Computed values

rev-vdW-DF2 gives CHNH2* → CNH2* + H* on Ru(10-11) a C-H distance in the transition state (breaking bond) of 1.49 Å, a magnitude of the transition state's imaginary frequency (rigid slab) of 763 cm-1, a net Bader charge on the adsorbate in the transition state of -0.33 e and a zero-point correction to the forward barrier of -0.15 eV.
rev-vdW-DF2 predicts that Mo(N(CH3)2)4* dissociation to Mo(CH3NCH2)(N(CH3)2)3* + H* on the Mo(110) slab with a pre-existing C adlayer of 9.1 atoms per nm² (1.75 nm² cell) (remark: the layer has a lower arrangement that the search missed; the surface itself rearranges; counts from the reactant's rearranged layer; may include a further rebuilding of the surface) has a C-H distance in the transition state (breaking bond) of 1.59 Å, a magnitude of the transition state's imaginary frequency (rigid slab) of 943 cm-1, a net Bader charge on the adsorbate in the transition state of -0.53 e and a zero-point correction to the forward barrier of -0.16 eV.
rev-vdW-DF2 gives the reaction Rh(C2H4)2(Cp)* + O* → Rh(cyclo[CCHCHCHCH])(C2H4)2* + OH* on Rh(111) precovered with 10.2 O per nm² (1.57 nm² cell) a C-H distance in the transition state (breaking bond) of 1.35 Å, a H-O distance in the transition state (forming bond) of 1.33 Å, a magnitude of the transition state's imaginary frequency (rigid slab) of 1227 cm-1, a net Bader charge on the adsorbate in the transition state of -0.11 e and a zero-point correction to the forward barrier of -0.18 eV.
rev-vdW-DF2 predicts that the step in which adsorbed CH2CH and adsorbed O react to give adsorbed CH2C and adsorbed OH on Ir(211) has a C-H distance in the transition state (breaking bond) of 1.36 Å, a H-O distance in the transition state (forming bond) of 1.30 Å, a magnitude of the transition state's imaginary frequency (rigid slab) of 1573 cm-1, a net Bader charge on the adsorbate in the transition state of -0.85 e and a zero-point correction to the forward barrier of -0.16 eV.